DFT results

One CO molecule in densified form of amorphous SiO2 (saddle point at a single cell's diffusion bottleneck, in an Si9O9 ring, centered 2.03 Å from the closest atom of the guest-free glass, closest contact d(C–O) = 2.32 Å) was studied in r²SCAN+rVV10 (remark: the glass is a bond-switching model), where its Bader charge of the molecule equals -0.04 e, its bond length in the molecule equals 1.141 Å, its largest displacement of an atom of the glass equals 0.47 Å and its strain energy of the glass equals 0.48 eV.

Within r²SCAN+rVV10, one CO molecule in porous carbon-doped oxide (SiCOH) with a methyl-to-silicon ratio of 2:3 (Si27C18O45H54 supercell) (site of lowest insertion energy in one supercell, nearest atom of the unperturbed glass 3.03 Å from its center, tightest contact O–H 2.77 Å, thermal motion neglected) (remark: the glass is a bond-switching model) is found to have a Bader charge of the molecule of -0.01 e, a bond length in the molecule of 1.136 Å, a largest displacement of an atom of the glass of 0.11 Å and a strain energy of the glass of 0.00 eV.